When an added C atom (bonded to 1 O at 1.36 Å, 1 C at 1.45 Å and 1 Si at 1.95 Å; 0.4 Å into the amorphous SiO2 from the interface at the C face (000-1) of 4H-SiC) at interstitial C (charge -1; spin moment 1 μB; 0.4 Å into the amorphous SiO2 from the interface at the C face (000-1) of 4H-SiC) in a stack of SiO2 on the polar faces of 4H-SiC (model 3) is calculated with DFT-HSE06 (remark: one small model of the interface; a lower structure may be missing), the ground-state C partial charge from intrinsic atomic orbitals is -0.18 e.